Computed values

[LDA] GeSiSn in C2/m, -2.4% (100) biaxial strain, out-of-plane dimension fixed: near-Fermi-level density of states (DOS, window half-width ≈ 0.2 eV) = 0.028 states/eV per atom, energy difference ΔE with respect to the unstrained lattice = 15.63 meV/atom, average in-plane stress (tensile positive) = -4.499 GPa
[r2SCAN+SOC] ordered HfPtZn0.5Hg0.5 in C2/m, +1.6% equibiaxial strain in (001): near-Fermi-level density of states (DOS, window half-width ≈ 0.2 eV) = 0.343 states/eV per atom, energy difference ΔE with respect to the unstrained lattice = 6.710 meV/atom, average in-plane stress (tensile positive) = 3.719 GPa
[HISS+SOC] GaSb3Zr2 in P-4m2, under +2.4% shear between [100] and [001]: near-Fermi-level density of states (DOS, window half-width ≈ 0.2 eV) = 0.285 states/eV per atom, energy difference ΔE with respect to the unstrained lattice = 3.000 meV/atom, shear stress = 1.715 GPa
[PBEsol] BaCu3O4 in Cmmm, +2% biaxial strain in the (010) plane: near-Fermi-level density of states (DOS, window half-width ≈ 0.2 eV) = 0.335 states/eV per atom, spin polarization near E_F = 0.27 %, highest spin magnetic moment among all atomic sites = 0.202 Bohr magnetons, energy difference ΔE with respect to the unstrained lattice = 5.383 meV/atom, average in-plane stress (tensile positive) = 2.842 GPa
[LDA] Al3CoRu2 in P-3m1: near-Fermi-level density of states (DOS, window half-width ≈ 0.2 eV) = 0.714 states/eV per atom
[r2SCAN] MnP-type NiSi in Pnma: near-Fermi-level density of states (DOS, window half-width ≈ 0.2 eV) = 0.264 states/eV per atom
[r2SCAN+rVV10] ordered ZrS0.5Se0.5Te in Pm: near-Fermi-level density of states (DOS, window half-width ≈ 0.2 eV) = 0.112 states/eV per atom
[SOGGA11] Cu2Ge2YZr in P-6m2: near-Fermi-level density of states (DOS, window half-width ≈ 0.2 eV) = 0.412 states/eV per atom
[LDA (VWN)] NbV in Cmmm: near-Fermi-level density of states (DOS, window half-width ≈ 0.2 eV) = 1.535 states/eV per atom, mean Fermi velocity ⟨v_F⟩ = 4.186 10⁵ m/s
[LDA] epsilon1-Cu3Ge in Pmmn, +1.5% biaxial strain in the (001) plane: near-Fermi-level density of states (DOS, window half-width ≈ 0.2 eV) = 0.263 states/eV per atom
[HSE12s] ordered Ta0.5Nb0.5P in Pmm2, -0.75% equibiaxial strain in (010): near-Fermi-level density of states (DOS, window half-width ≈ 0.2 eV) = 0.070 states/eV per atom, energy difference ΔE with respect to the unstrained lattice = 1.997 meV/atom, average in-plane stress (tensile positive) = -2.858 GPa
[LDA] AlPtSn in F-43m: near-Fermi-level density of states (DOS, window half-width ≈ 0.2 eV) = 0.345 states/eV per atom, mean Fermi velocity ⟨v_F⟩ = 9.662 10⁵ m/s, Hill shear modulus = 37.69 GPa, VRH-averaged elastic modulus E = 103.4 GPa, elastic stiffness coefficient c11 = 179.5 GPa, elastic stiffness coefficient c12 = 111.4 GPa
[PBEsol] Ca2GaSi3 in Pmm2: near-Fermi-level density of states (DOS, window half-width ≈ 0.2 eV) = 0.387 states/eV per atom, direction-averaged Drude plasma frequency = 4.827 eV, direction-averaged ρλ = 14.80 10⁻¹⁶ Ω m²
[PBEsol] CuNiZr4 in P4/mmm: near-Fermi-level density of states (DOS, window half-width ≈ 0.2 eV) = 0.634 states/eV per atom, Hill shear modulus = 49.10 GPa, VRH-averaged elastic modulus E = 130.2 GPa, elastic stiffness coefficient c11 = 203.1 GPa, elastic stiffness coefficient c12 = 73.34 GPa, elastic stiffness coefficient c13 = 100.8 GPa
[r2SCAN] AlAsBSb in R3m, at 4 gigapascals: near-Fermi-level density of states (DOS, window half-width ≈ 0.2 eV) = 0.275 states/eV per atom, mean Fermi velocity ⟨v_F⟩ = 10.40 10⁵ m/s
[PBEsol] CN2Nb3W in Imm2: near-Fermi-level density of states (DOS, window half-width ≈ 0.2 eV) = 0.365 states/eV per atom, Hill shear modulus = 176.7 GPa, VRH-averaged elastic modulus E = 446.8 GPa, Poisson's ratio from the Hill-averaged bulk and shear moduli = 0.264, polycrystalline longitudinal sound velocity = 7.321 km s⁻¹, shear sound speed (polycrystalline) = 4.144 km s⁻¹
[HSE06] Al2CuRhTi2 in P-6m2 (remark: doubtful: the k-mesh, or the interpolation on it, may be too coarse): near-Fermi-level density of states (DOS, window half-width ≈ 0.2 eV) = 0.601 states/eV per atom
[PBEsol] half-Heusler CuMgSb, in the unit cell of MgRhSb: near-Fermi-level density of states (DOS, window half-width ≈ 0.2 eV) = 0.145 states/eV per atom
[r2SCAN] AuCaCd3 in I4mm: near-Fermi-level density of states (DOS, window half-width ≈ 0.2 eV) = 0.484 states/eV per atom
[r2SCAN+rVV10] MoPbY in P4/nmm: near-Fermi-level density of states (DOS, window half-width ≈ 0.2 eV) = 1.001 states/eV per atom
[MS2] Ti2Cu in I4/mmm: near-Fermi-level density of states (DOS, window half-width ≈ 0.2 eV) = 0.477 states/eV per atom, mean Fermi velocity ⟨v_F⟩ = 3.499 10⁵ m/s
[rMGGAC] AgAuInZn in F-43m: near-Fermi-level density of states (DOS, window half-width ≈ 0.2 eV) = 0.186 states/eV per atom, mean Fermi velocity ⟨v_F⟩ = 15.50 10⁵ m/s
[GAM] CMgTi3 in Pm-3m: near-Fermi-level density of states (DOS, window half-width ≈ 0.2 eV) = 0.609 states/eV per atom, Hill shear modulus = 100.1 GPa, VRH-averaged elastic modulus E = 239.4 GPa, elastic stiffness coefficient c11 = 276.6 GPa, elastic stiffness coefficient c12 = 58.05 GPa, elastic stiffness coefficient c44 = 94.46 GPa
[r2SCAN+SOC] ordered Si0.5Ge0.125Sn0.375 in Pmm2, +1.6% equibiaxial strain in (010): near-Fermi-level density of states (DOS, window half-width ≈ 0.2 eV) = 0.027 states/eV per atom, energy difference ΔE with respect to the unstrained lattice = 6.063 meV/atom, average in-plane stress (tensile positive) = 2.311 GPa